Experiment gives unstrained Nb2Ca2O7 (phase not stated) a band gap of 4.3 eV (powder). With HISS, we obtain for orthorhombic Nb₂Ca₂O₇ (Cmc2₁, no. 36) (lattice fixed to that of Sr₂Nb₂O₇) a theoretical band gap of 5.14 eV.